Calculated properties

Cd3In2Al [Cmmm], (001) biaxial strain, ε = -3.6%
functional: PBEsol
volume: 21.9 Å³ per atom

La4ZnCd2HgSi4 [C2], at 3 GPa
functional: PBEsol
volume: 22.8 Å³ per atom